DFT results

Compound, Space group, System, Theory, Computed min. direct gap [eV]
TlInB2O6, R-3, "-3% biaxial strain in the (11-20) plane, other dimensions held", HSE06@PBE, 4.231